Simulation summary

Zr diffusion along the coincidence interface of Cu(001) with TiN(001), matched at 13:9 surface cells, rotated by 33.7°, TiN strained by 1.5% and 1.5% by DFT (r2SCAN) (remark: this method missed its lab check; an idealized interface; may depend on the cell's width) → migration energy of the Zr interstitial or interstitialcy along [110] 2.44 eV, migration energy of the Zr interstitial or interstitialcy along [-110] 2.44 eV